* amorphous InGaZnO4 quenched at 270 K/ps, Zn atom (bonded to 4 O at 1.91 to 2.06 Å), sample 3, generated by quenching, no defect introduced: r²SCAN with semicore states (remark: such values missed their lab check; a learned potential made the glass) ⁶⁷Zn NMR quadrupolar coupling parameter C_Q -19.4 MHz
* amorphous 5:1:3 indium-gallium-zinc oxide, Zn atom (bonded to 4 O; 3.96 Å from the defect) at an O vacancy holding one H (charge -1; as H on metal; the missing O was bonded to 2 In, 1 Ga and 1 Zn; nearest metals In at 1.8 Å, In at 1.9 Å, In at 2.7 Å, In at 3.3 Å and Ga at 3.6 Å): HSE06 on r²SCAN geometries (remark: such values missed their lab check; a learned potential made the glass; it may ionize in a larger cell; metals trap two of the electrons, and in HSE06 such forms are almost never as stable as charge +1) ⁶⁷Zn NMR quadrupolar coupling parameter C_Q 13.4 MHz
* amorphous In-Ga-Zn oxide (In:Ga:Zn = 1:3:6), Zn atom (bonded to 4 O; 3.61 Å from the defect) at an O vacancy holding one H (charge -1; as H on metal; the missing O was bonded to 1 In and 2 Zn; nearest metals Zn at 1.8 Å, In at 2.1 Å, Zn at 2.8 Å, Zn at 2.8 Å and Zn at 3.0 Å): HSE06 on r²SCAN geometries (remark: such values missed their lab check; a learned potential made the glass; it may ionize in a larger cell; metals trap two of the electrons, and in HSE06 such forms are almost never as stable as charge +1) ⁶⁷Zn NMR quadrupolar coupling parameter C_Q 15.7 MHz
* amorphous 2:1:2 indium-gallium-zinc oxide, Zn atom (bonded to 4 O; 3.66 Å from the defect) at interstitial H (charge +1; as a hydroxyl; nearest metals In at 2.5 Å, In at 2.7 Å, In at 2.8 Å, Zn at 2.8 Å and In at 2.9 Å): r2SCAN meta-GGA (remark: such values missed their lab check; a learned potential made the glass; includes a lasting rearrangement of the glass; the sign means little, as η is near 1) ⁶⁷Zn NMR quadrupolar coupling parameter C_Q -25.9 MHz, η_Q 0.91
* amorphous In-Ga-Zn oxide (In:Ga:Zn = 4:2:3), Zn atom (bonded to 5 O; 2.72 Å from the defect) at interstitial H (charge +1; as a hydroxyl; nearest metals Zn at 2.3 Å, Zn at 2.6 Å, Zn at 2.7 Å, In at 2.8 Å and In at 2.8 Å): LAK on r²SCAN geometries (remark: such values missed their lab check; a learned potential made the glass) ⁶⁷Zn NMR quadrupolar coupling parameter C_Q 7.3 MHz
* amorphous In-Ga-Zn oxide (In:Ga:Zn = 3:1:2), Zn atom (bonded to 4 O; 3.58 Å from the defect) at an O vacancy (charge +2; the missing O was bonded to 1 In and 2 Zn; nearest metals Zn at 2.2 Å, In at 2.6 Å, Zn at 2.9 Å, Zn at 3.2 Å and In at 3.2 Å): r2SCAN meta-GGA (remark: such values missed their lab check; a learned potential made the glass) ⁶⁷Zn NMR quadrupolar coupling parameter C_Q 19.9 MHz, η_Q 0.86
* amorphous oxide of In and Zn in the atomic ratio 1:1, Zn atom (bonded to 4 O; 2.78 Å from the defect) at interstitial H (charge -1; as H on metal; nearest metals Zn at 1.7 Å, In at 1.8 Å, Zn at 2.7 Å, Zn at 2.8 Å and Zn at 2.8 Å): HSE06 on r²SCAN geometries (remark: such values missed their lab check; a learned potential made the glass; usually not the lowest form at this charge) ⁶⁷Zn NMR quadrupolar coupling parameter C_Q 23.3 MHz
* amorphous 2:1:1 indium-gallium-zinc oxide, Zn atom (bonded to 4 O at 1.97 to 2.11 Å), sample 3, generated by quenching, no defect introduced: LAK on r²SCAN geometries (remark: such values missed their lab check; a learned potential made the glass) ⁶⁷Zn NMR quadrupolar coupling parameter C_Q 13.4 MHz
* amorphous In-Zn oxide (In:Zn = 1:3), Zn atom (bonded to 4 O at 1.95 to 2.02 Å) (the lower in coupling of 2 such), defect-free, quenched sample 2: r2SCAN meta-GGA (remark: such values missed their lab check; a learned potential made the glass) ⁶⁷Zn NMR quadrupolar coupling parameter C_Q -14.6 MHz, η_Q 0.82